Computed values

Task: estimate the LDA result for BiAl3O6 (Pm) (remark: doubtful: it includes the strain energy of another functional's geometry).
Answer: formation energy -2.58 eV atom⁻¹

Task: estimate the GGA-PBE result for PtCoNiSi6 (I4mm).
Answer: formation energy -0.43 eV atom⁻¹